First-principles data

Within kinetic Monte Carlo on r²SCAN (VASP), the oxygen adlayer formed by exposing Rh(111) to 100 langmuirs of O2 at 300 K is found to have an oxygen coverage θO of 0.36 ML.
oxygen on a monolayer of Ru on Pt(111), after 300 L of O2 at 600 K was studied in kinetic Monte Carlo on the mean of r²SCAN and BEEF-vdW, where its oxygen coverage θO equals 0.85 ML.
the oxygen adlayer formed by exposing Nb(110) to 1000 langmuirs of O2 at 250 K was studied in kinetic Monte Carlo on r²SCAN (VASP), where its oxygen coverage θO equals 1 ML.
the oxygen adlayer formed by exposing V(110) to 300 langmuirs of O2 at 600 K was studied in kinetic Monte Carlo on BEEF-vdW (VASP), where its oxygen coverage θO equals 1 ML.
the oxygen adlayer formed by exposing Co(0001) to 10 langmuirs of O2 at 300 K was studied in kinetic Monte Carlo on r²SCAN (VASP), where its oxygen coverage θO equals 0.24 ML.
O_ads on Ru(0001) covered with one monolayer of Rh and then dosed with 10 L of O2 at 500 K was studied in kinetic Monte Carlo on BEEF-vdW (VASP, hop ceiling: 0.3), where its oxygen coverage θO equals 0.34 ML.
O_ads on Ir(111) covered with one monolayer of Pt and then dosed with 1000 L of O2 at 400 K was studied in kinetic Monte Carlo on the mean of r²SCAN and BEEF-vdW, where its oxygen coverage θO equals 0.00 ML.
Within kinetic Monte Carlo on BEEF-vdW (VASP), O_ads on Re(0001) covered with one monolayer of Ru and then dosed with 1.37 L of O2 at 350 K is found to have an oxygen coverage θO of 0.29 ML.